Computed values

HSE06 + SOC run on LiAlSiO4·H2O (space group Pna21), holes (remark: The holes are so heavy that they may hop rather than move in bands, which the calculation assumes) finished: Seebeck coefficient at 600 K (doping 1e+18 per cm³) = 818 μV/K, Seebeck coefficient at 600 K (doping 1e+19 per cm³) = 619 μV/K, Seebeck coefficient at 600 K (doping 1e+20 per cm³) = 421 μV/K, Seebeck coefficient at 600 K (doping 1e+21 per cm³) = 223 μV/K
r²SCAN + SOC run on rhombohedral barium tungsten oxide (Ba₃W₂O₉) (space group R-3c), hole transport (remark: The holes are so heavy that they may hop rather than move in bands, which the calculation assumes) finished: Seebeck coefficient at 600 K (doping 1e+18 per cm³) = 744 μV/K, Seebeck coefficient at 600 K (doping 1e+19 per cm³) = 546 μV/K, Seebeck coefficient at 600 K (doping 1e+20 per cm³) = 347 μV/K, Seebeck coefficient at 600 K (doping 1e+21 per cm³) = 151 μV/K
r²SCAN + SOC run on monoclinic gallium vanadium oxide (GaV₃O₉) (space group C2/c), hole transport (remark: The holes are so heavy that they may hop rather than move in bands, which the calculation assumes) finished: Seebeck coefficient at 600 K (doping 1e+18 per cm³) = 788 μV/K, Seebeck coefficient at 600 K (doping 1e+19 per cm³) = 589 μV/K, Seebeck coefficient at 600 K (doping 1e+20 per cm³) = 390 μV/K, Seebeck coefficient at 600 K (doping 1e+21 per cm³) = 190 μV/K
HSE06 + SOC run on pyrite-type ZnO₂, hole transport finished: Seebeck coefficient at 600 K (doping 1e+18 per cm³) = 722 μV/K, Seebeck coefficient at 600 K (doping 1e+19 per cm³) = 524 μV/K, Seebeck coefficient at 600 K (doping 1e+20 per cm³) = 328 μV/K, Seebeck coefficient at 600 K (doping 1e+21 per cm³) = 151 μV/K
r²SCAN + SOC run on scheelite-type BaMoO4 (space group I41/a), electrons finished: Seebeck coefficient at 600 K (doping 1e+18 per cm³) = -803 μV/K, Seebeck coefficient at 600 K (doping 1e+19 per cm³) = -605 μV/K, Seebeck coefficient at 600 K (doping 1e+20 per cm³) = -407 μV/K, Seebeck coefficient at 600 K (doping 1e+21 per cm³) = -215 μV/K
HSE06 + SOC run on monoclinic thallium telluride (Tl₂Te₃) (space group C2/c), conduction electrons finished: Seebeck coefficient at 600 K (doping 1e+18 per cm³) = -507 μV/K, Seebeck coefficient at 600 K (doping 1e+19 per cm³) = -317 μV/K, Seebeck coefficient at 600 K (doping 1e+20 per cm³) = -167 μV/K, Seebeck coefficient at 600 K (doping 1e+21 per cm³) = -57 μV/K
r²SCAN + SOC run on B2CS (space group I-42d), holes finished: Seebeck coefficient at 600 K (doping 1e+18 per cm³) = 569 μV/K, Seebeck coefficient at 600 K (doping 1e+19 per cm³) = 372 μV/K, Seebeck coefficient at 600 K (doping 1e+20 per cm³) = 189 μV/K, Seebeck coefficient at 600 K (doping 1e+21 per cm³) = 72 μV/K
r²SCAN + SOC run on trigonal dysprosium oxide (Dy₂O₃) (space group P-3m1), hole transport finished: Seebeck coefficient at 600 K (doping 1e+18 per cm³) = 697 μV/K, Seebeck coefficient at 600 K (doping 1e+19 per cm³) = 500 μV/K, Seebeck coefficient at 600 K (doping 1e+20 per cm³) = 314 μV/K, Seebeck coefficient at 600 K (doping 1e+21 per cm³) = 175 μV/K
HSE06 + SOC run on cubic ZrSrO₃ (space group Pm-3m), conduction electrons finished: Seebeck coefficient at 600 K (doping 1e+18 per cm³) = -624 μV/K, Seebeck coefficient at 600 K (doping 1e+19 per cm³) = -427 μV/K, Seebeck coefficient at 600 K (doping 1e+20 per cm³) = -236 μV/K, Seebeck coefficient at 600 K (doping 1e+21 per cm³) = -88 μV/K
HSE06 + SOC run on pyrostilpnite (Ag₃SbS₃), conduction electrons finished: Seebeck coefficient at 600 K (doping 1e+18 per cm³) = -672 μV/K, Seebeck coefficient at 600 K (doping 1e+19 per cm³) = -474 μV/K, Seebeck coefficient at 600 K (doping 1e+20 per cm³) = -281 μV/K, Seebeck coefficient at 600 K (doping 1e+21 per cm³) = -110 μV/K
r²SCAN + SOC run on triclinic CdCON₂H₄Cl₂ (space group P-1), conduction electrons finished: Seebeck coefficient at 600 K (doping 1e+18 per cm³) = -521 μV/K, Seebeck coefficient at 600 K (doping 1e+19 per cm³) = -324 μV/K, Seebeck coefficient at 600 K (doping 1e+20 per cm³) = -145 μV/K, Seebeck coefficient at 600 K (doping 1e+21 per cm³) = -29 μV/K
r²SCAN + SOC run on orthorhombic Al₂SeO₆ (space group Pnnm), conduction electrons finished: Seebeck coefficient at 600 K (doping 1e+18 per cm³) = -585 μV/K, Seebeck coefficient at 600 K (doping 1e+19 per cm³) = -390 μV/K, Seebeck coefficient at 600 K (doping 1e+20 per cm³) = -217 μV/K, Seebeck coefficient at 600 K (doping 1e+21 per cm³) = -126 μV/K
HSE06 + SOC run on monoclinic yttrium scandium sulfide (Y₃ScS₆) (space group P2₁/m), hole transport finished: Seebeck coefficient at 600 K (doping 1e+18 per cm³) = 569 μV/K, Seebeck coefficient at 600 K (doping 1e+19 per cm³) = 372 μV/K, Seebeck coefficient at 600 K (doping 1e+20 per cm³) = 179 μV/K, Seebeck coefficient at 600 K (doping 1e+21 per cm³) = 27 μV/K
r²SCAN + SOC run on orthorhombic calcium titanium nitride (CaTiN₂) (space group Pmmn), conduction electrons (remark: The undoped crystal's own electrons and holes change the coefficient by 10 μV/K or more up to 10¹⁸ per cm³ at 900 K, and the second set's often at heavier doping and lower temperature too. Those values hang on the gap, and on giving electrons and holes the same relaxation time. r2SCAN usually makes a gap too narrow. HSE06 gives these bands a gap of 1.84 eV) finished: Seebeck coefficient at 600 K (doping 1e+18 per cm³) = -533 μV/K, Seebeck coefficient at 600 K (doping 1e+19 per cm³) = -335 μV/K, Seebeck coefficient at 600 K (doping 1e+20 per cm³) = -140 μV/K
r²SCAN + SOC run on monoclinic yttrium scandium indium selenide (YSc₂In₃Se₆) (space group C2/m), hole transport (remark: The undoped crystal's own electrons and holes change the coefficient by 10 μV/K or more up to 10¹⁸ per cm³ at 600 K and up to 10¹⁹ at 900 K, and the second set's often at heavier doping and lower temperature too. Those values hang on the gap, and on giving electrons and holes the same relaxation time. r2SCAN usually makes a gap too narrow) finished: Seebeck coefficient at 600 K (doping 1e+18 per cm³) = 312 μV/K, Seebeck coefficient at 600 K (doping 1e+19 per cm³) = 217 μV/K, Seebeck coefficient at 600 K (doping 1e+20 per cm³) = 76 μV/K
HSE06 run on Er2Si2O7 (space group C2/m), holes finished: Seebeck coefficient at 600 K (doping 1e+18 per cm³) = 791 μV/K, Seebeck coefficient at 600 K (doping 1e+19 per cm³) = 593 μV/K, Seebeck coefficient at 600 K (doping 1e+20 per cm³) = 396 μV/K, Seebeck coefficient at 600 K (doping 1e+21 per cm³) = 208 μV/K
HSE06 + SOC run on rhombohedral Sn₃PO₄F₃ (space group R3), hole transport finished: Seebeck coefficient at 600 K (doping 1e+18 per cm³) = 808 μV/K, Seebeck coefficient at 600 K (doping 1e+19 per cm³) = 610 μV/K, Seebeck coefficient at 600 K (doping 1e+20 per cm³) = 411 μV/K, Seebeck coefficient at 600 K (doping 1e+21 per cm³) = 212 μV/K
HSE06 + SOC run on monoclinic AlSO₅H (space group C2/c), conduction electrons finished: Seebeck coefficient at 600 K (doping 1e+18 per cm³) = -490 μV/K, Seebeck coefficient at 600 K (doping 1e+19 per cm³) = -294 μV/K, Seebeck coefficient at 600 K (doping 1e+20 per cm³) = -121 μV/K
r²SCAN + SOC run on monoclinic ordered Hf₀.₅Zr₀.₅Se₀.₅S₂.₅ (space group Pm), conduction electrons (remark: The undoped crystal's own electrons and holes change the coefficient by 10 μV/K or more up to 10¹⁸ per cm³ at 900 K, and the second set's often at heavier doping and lower temperature too. Those values hang on the gap, and on giving electrons and holes the same relaxation time. r2SCAN usually makes a gap too narrow. HSE06 gives these bands a gap of 1.76 eV) finished: Seebeck coefficient at 600 K (doping 1e+18 per cm³) = -660 μV/K, Seebeck coefficient at 600 K (doping 1e+19 per cm³) = -462 μV/K, Seebeck coefficient at 600 K (doping 1e+20 per cm³) = -267 μV/K, Seebeck coefficient at 600 K (doping 1e+21 per cm³) = -94 μV/K
r²SCAN + SOC run on tetragonal Ca₂Ga₂SiO₈H₂ (space group I-42m), conduction electrons finished: Seebeck coefficient at 600 K (doping 1e+18 per cm³) = -484 μV/K, Seebeck coefficient at 600 K (doping 1e+19 per cm³) = -289 μV/K, Seebeck coefficient at 600 K (doping 1e+20 per cm³) = -118 μV/K
r²SCAN + SOC run on Hg3BeTe4 (space group P-43m), electrons (remark: The undoped crystal's own electrons and holes change the coefficient by 10 μV/K or more up to 10¹⁸ per cm³ at 600 K and up to 10¹⁸ at 900 K, and the second set's often at heavier doping and lower temperature too. Those values hang on the gap, and on giving electrons and holes the same relaxation time. r2SCAN usually makes a gap too narrow. HSE06 gives these bands a gap of 0.63 eV) finished: Seebeck coefficient at 600 K (doping 1e+18 per cm³) = -189 μV/K, Seebeck coefficient at 600 K (doping 1e+19 per cm³) = -88 μV/K
HSE06 + SOC run on tetragonal barium hafnium sulfide (Ba₅Hf₄S₁₃) (space group I4/mmm), conduction electrons finished: Seebeck coefficient at 600 K (doping 1e+18 per cm³) = -484 μV/K, Seebeck coefficient at 600 K (doping 1e+19 per cm³) = -287 μV/K, Seebeck coefficient at 600 K (doping 1e+20 per cm³) = -110 μV/K
r²SCAN + SOC run on rhombohedral ordered Mg₀.₂Cd₀.₈Se (space group R3m), conduction electrons finished: Seebeck coefficient at 600 K (doping 1e+18 per cm³) = -321 μV/K, Seebeck coefficient at 600 K (doping 1e+19 per cm³) = -145 μV/K, Seebeck coefficient at 600 K (doping 1e+20 per cm³) = -40 μV/K
r²SCAN + SOC run on CH3CsN2O (space group P212121), electrons finished: Seebeck coefficient at 600 K (doping 1e+18 per cm³) = -569 μV/K, Seebeck coefficient at 600 K (doping 1e+19 per cm³) = -372 μV/K, Seebeck coefficient at 600 K (doping 1e+20 per cm³) = -188 μV/K, Seebeck coefficient at 600 K (doping 1e+21 per cm³) = -73 μV/K